Formula, Symmetry, System, Functional, Remark, E_f [eV]
Cs4RbKSb2, "P-6m2, No. 187", "neutral K on the Rb site, 32-atom supercell, referenced to the pure elements", DFT-LDA, doubtful: it includes the strain energy of another functional's geometry, 0.01
ordered PbSe0.75Te0.25, "I4/mmm, tetragonal", "neutral interstitial tellurium (Te_i), pure-element reservoirs, 32-atom supercell", hybrid DFT (HSE06), doubtful: it includes the strain energy of another functional's geometry, 2.09
YNiBi, I-4m2, "neutral Ni-on-Bi antisite, under +2% of biaxial strain in the (001) plane, 24-atom cell, from the pure elements", PET-OMat-S (machine-learned potential), -, 2.88
Ga3PAsSb, P-4m2, "neutral P-on-As antisite, 24-atom cell, from the pure elements", hybrid DFT (HSE06), doubtful: it includes the strain energy of another functional's geometry, -0.02